First-principles data

formula; space group; system; functional; remark; result
S4Se2Sn2Ta; No. 164; Pb(Sn) defect, site fraction 1/8; r2SCAN+rVV10; -; near-Fermi-level density of states (DOS, window half-width ≈ 0.4 eV) 0.258 states/eV per atom
N4OSr8; No. 216; -; vdW-DF-cx; -; calculated electronic band gap 0.40 eV
AuCuS3Se(001) surface; No. 11; 22.9 Å slab; MS0; -; EA 4.31 eV
Ba2BiCu2S5(010) surface; No. 12; 8.1 Å slab; HSE06; doubtful: it includes the strain energy of another functional's geometry; specific surface energy 0.42 J m⁻²